Calculated properties

Formula, Space group, Case, Method, Remark, Result, experiment
Ti10FeSb5, C2, "neutral Ti vacancy (15-fold site), 32-atom cell", DFT-r2SCAN, doubtful, average outward movement of the atoms coordinating the defect site 0.018 Å; largest displacement of a host atom 0.193 Å, -
Hf5GaSb3, #193, "Ge at the Ga position, 1/4 substitution", BLYP, doubtful: it includes the strain energy of another functional's geometry, substitution energy E_sub -0.1 eV, -
RbAu3Si, R3, "neutral Au vacancy, 35-atom cell, from the pure elements", DFT-HSE06, doubtful: it includes the strain energy of another functional's geometry, E_f 0.3 eV, -
Y6Cu2ZnAg3, I4mm, -, DFT-PBEsol, -, bulk modulus B 75 GPa, -
matlockite-type BaFI, -, "(100) slab, film 13.8 angstroms in thickness", AM05, -, surface energy σ 0.3 J/m^2, -
Ta4Mo3Ir, #47, "neutral missing Ir atom, 32-atom simulation cell", DFT-PBEsol, -, density of states within about 0.4 eV of the Fermi energy 0.607 states/eV per atom, -
Zr2CoSi2, #12, "(010) slab, film 7.7 angstroms in thickness", MACE-MPA-0 (machine-learned potential), -, surface energy σ 2.2 J/m^2, -
CsI2Br, #62, "(001) slab, film 14.5 angstroms in thickness", HISS+SOC, -, ionization energy 6.8 eV, -
CuAsSe, #62, "(100) slab, film 17.4 angstroms in thickness", optB88-vdW, -, vacuum work function 4.4 eV, -
Ra2AuInO4, #123, "Pb at the Au position, 1/4 substitution", BEEF-vdW, doubtful, net spin magnetisation per cell 0.333 Bohr magnetons; largest local spin magnetic moment μ_spin 0.070 Bohr magnetons, -
Ti2CoIrGe2, #26, -, PET-OMat-S (machine-learned potential), -, Voigt–Reuss–Hill shear modulus 69.17 GPa; polycrystalline Young's modulus (Hill) 182.9 GPa; highest phonon frequency at q = 0 for the cell used in the calculation 302.4 cm⁻¹; formation energy referenced to the Pnma phases of TiIrGe and TiCoGe -2.092 meV atom⁻¹; VRH Poisson's ratio 0.322; isotropic aggregate V_P 5.333 km/s, -
Y2ScAu2, P4/mbm, -, N12, doubtful: it includes the strain energy of another functional's geometry, formation energy from the elements -0.6 eV/atom, -
Al5NP4, #82, -, DFT-r2SCAN, -, formation energy from the elements -0.8 eV/atom, -
In3GaAlAsSb4, #6, -, N12, -, theoretical electronic band gap 0.0 eV, -
L12 Fe3Al, Pm-3m, -, DFT-r2SCAN, -, density of states within about 0.4 eV of the Fermi energy 0.449 states/eV per atom; near-E_F spin polarization -46.02 %; Voigt–Reuss–Hill shear modulus 45.95 GPa; polycrystalline Young's modulus (Hill) 126.4 GPa; elastic stiffness constant C11 173.6 GPa; elastic stiffness constant C12 167.6 GPa, "Fe3Al (D03, Fm-3m): Young's modulus = 141 GPa (298 K)"
Ni2GaS3, #9, "(010) slab, film 5.4 angstroms in thickness", MACE-MPA-0 (machine-learned potential), -, surface energy σ 0.5 J/m^2, -